First-principles data

O2 adsorbed on fluorinated wurtzite ZnO(0001), with 5.6 bridging F per nm² (coverage 0.92 per nm², intact) was studied in r2SCAN+rVV10 (remark: the slab has an unscreened polarization field), where its shortest bond from adsorbate O to surface Zn equals 2.57 Å and its largest change in O–O bond distance upon adsorption equals 0.003 Å. Within r2SCAN+rVV10, EtOH adsorbed on bare zinc-blende ZnS(110) (coverage 0.82 × 10¹⁴ cm⁻², molecular state) is found to have a shortest bond from adsorbate O to surface Zn of 2.08 Å, an O-H(ads)···S hydrogen bond length (shortest, H···S) of 2.56 Å, a maximum change in C–O bond length upon adsorption of 0.024 Å and a maximum change in O–H bond length upon adsorption of 0.013 Å.